DFT results

| Compound | Symmetry | System | Functional | Remark | WF [eV] |
|---|---|---|---|---|---|
| CrIr2 | Cmcm | (001) surface, 8.5 Å film | HSE12 | - | 5.25 |
| La6Ag5Al | - | (010) film, about 8 Å thick ({110} on the underlying cubic axes), with Zn for the outermost Ag | PBEsol+D3(BJ) | - | 3.10 |
| NiWP2 | P63/mmc | (10-10) surface, 14.4 Å film | DFT (r2SCAN) | - | 5.07 |
| (110)-oriented Ta₃MnRu₂ surface | P4/mmm | 4.3 Å thick film | DFT (r2SCAN) | - | 4.52 |
| (110)-oriented HfTi₂C₃ surface | I4/mmm | 13.3 Å thick film | DFT (r2SCAN) | - | 4.29 |
| (0001)-oriented CrCo₃ surface | P6₃/mmc | 3.9 Å thick film | DFT-PBEsol | doubtful | 5.14 |
| Pt₃TeS₄Se | - | S-site I (site 1 of 2) in a sheet, sublattice concentration 1/16 | r2SCAN+SOC | doubtful | 4.31 |
| MgRuCoGe | F-43m | (110) surface, 10.4 Å film | DFT-PBEsol | - | 4.31 |
| (010)-oriented W₂B₃ surface | Imm2 | 12.3 Å thick film | r2SCAN+SOC | - | 5.00 |
| (0001)-oriented Nb₃Se₄ surface | P6₃/m | 8.6 Å thick film | DFT (r2SCAN) | - | 4.32 |
| (112̄0)-oriented VZrCN surface | R3̄m | 7.7 Å thick film | vdW-DF3-opt1 | - | 3.43 |
| (101)-oriented Zr₄GaSi surface | P4/mcc | 6.2 Å thick film | DFT-PBEsol | - | 3.52 |
| (110)-oriented CoPtZn₂ surface | Fm3̄m | 8.3 Å thick film | hybrid DFT (HSE06) | - | 4.58 |
| ZrTiN | Pmmn | (010) surface, 10.3 Å film | r2SCAN+SOC | - | 3.14 |
| (100)-oriented ZrPd₇As₂ surface | I4/mmm | 8.1 Å thick film | DFT (r2SCAN) | - | 4.53 |
| (010)-oriented Ti₅NbCo₆ surface | Immm | 9.7 Å thick film | DFT (r2SCAN) | - | 4.22 |